InRuO4 in P21/c | r²SCAN shifted to the HSE06 gap | refractive index at long wavelengths 2.80 | electronic permittivity 7.84 | refractive index at 589 nm 3.53 | birefringence at long wavelengths 0.215 | birefringence at 589 nm 0.520 | onset of direct absorption at 1 per μm 1.93 eV
D019 Zr3Al | r2SCAN | unscreened plasma energy of free electrons 2.52 eV | least unscreened plasma energy over polarisations 2.11 eV | lowest plasmon 15.94 eV | sunlight absorbed by an opaque piece 40 % | daylight through a 10 nm film 19 % | width of hyperbolic range 0.00 eV
(N2H5)4(P4O12) in P-1 | r²SCAN+rVV10 | bulk over shear modulus 2.41 | longitudinal sound speed 4.62 km/s | transverse sound speed 2.39 km/s | mean sound speed 2.68 km/s | Debye temperature 385 K | minimum lattice thermal conductivity 1.2 W/(m K)
Cs3VF8 in P63mc | r²SCAN + SOC | valence spin splitting 0.00 meV | conduction spin splitting 0.00 meV
PrAg2Ge2 in I4/mmm | r2SCAN | states at the Fermi level 0.22 per eV per atom
CsMnICl6 in C2 | r²SCAN+U+rVV10 | energy above hull 140 meV/atom | density 3.10 g/cm³ | formation energy with spin-orbit coupling -1.094 eV/atom
Mg5PdIn2Ga2 in P4/mbm | r2SCAN | unscreened plasma energy of free electrons 5.02 eV | least unscreened plasma energy over polarisations 4.39 eV | lowest plasmon 11.60 eV | plasmonic quality −ε1/ε2 at 633 nm 1.4 | sunlight absorbed by an opaque piece 19 % | daylight through a 10 nm film 20 %
CaSn4 in Imma | r2SCAN | states at the Fermi level per eV per atom of its element (Ca 3d) 0.28 | states at the Fermi level per eV per atom of its element (Sn 5s) 0.071 | states at the Fermi level per eV per atom of its element (Sn 5p) 0.37
ScZnGa4 in Immm | r2SCAN | mean Bader basin volume (Sc) 11.6 Å³ | mean Bader basin volume (Zn) 15.9 Å³ | mean Bader basin volume (Ga) 18.5 Å³
Nb2Ga3 in Fdd2 | r2SCAN | resistivity times mean free path along worst axis 17.6 ×10⁻¹⁶ Ω m²
Tl2SnCl6 in Fm-3m | r²SCAN+rVV10 | mean electron mass 0.45 m_e
Ca2RuIr3Ge4 in P-4m2 | r2SCAN | elastic constant (C11) 200 GPa | elastic constant (C12) 108 GPa | elastic constant (C13) 123 GPa | elastic constant (C33) 193 GPa | elastic constant (C44) 38.3 GPa | elastic constant (C66) 52.9 GPa